DFT results

Q: What does PBEsol give for Zr_Pd[0] (site 1 of 4) in tetragonal YZr2Pd9 [P4/mmm] (calculated in a cell of 24 atoms)?
A: The D(E) averaged from about 0.4 eV below to about 0.4 eV above EF is 0.425 states/eV per atom.